First-principles data

When LiLu₃Na₂Rh₃Sb₃ (Imm2) is calculated with AM05 (remark: doubtful: it includes the strain energy of another functional's geometry), the formation energy from the elements is -0.61 eV per atom. We ran r2SCAN on the (100) facet of rubidium gadolinium telluride RbGdTe₄ (P4/nbm) (thickness t = 10.1 Å) (remark: doubtful: it includes the strain energy of another functional's geometry) and found that its specific surface energy is 0.37 J/m2. When the (11-20) surface of Pb3Sn2Se5 (R-3m) (8.5 Å film) is calculated with SCAN (remark: doubtful: it includes the strain energy of another functional's geometry), the specific surface energy is 0.27 J/m2. When Ca substituting for Ba in BaMnAl3 (Pm-3m) (1 in 8) is calculated with r2SCAN, the density of states within about 0.4 eV of the Fermi energy is 0.346 states/eV per atom. We ran PBEsol on CaZn2Sn2 (I4/mmm) and found that its mean atomic volume is 22.8 Å³ per atom. When the point defect C_Ge (site 8 of 8) in Ge₈SiSn₃ (Cm) (1 out of 24) is calculated with HSE06, the theoretical HOMO-LUMO gap is 0.115 eV. When the (001) facet of In₂Sn intermetallic (C2/m) (thickness t = 13.0 Å) is calculated with LDA, the workfunction is 4.37 eV. We ran r2SCAN on the (110) CsCl-type CoSc surface (thickness t = 8.7 Å) (remark: doubtful) and found that its net magnetic moment μ is 0.27 μB per atom.